r²SCAN gives a (112) slab of neodymium gallate (NdGaO3) [Pnma] (remark: 4f levels left out) an ionization energy of 6.54 eV.
r²SCAN predicts that a (010) slab of Be2O3Zn [Cmc2_1] has an ionization energy of 6.75 eV.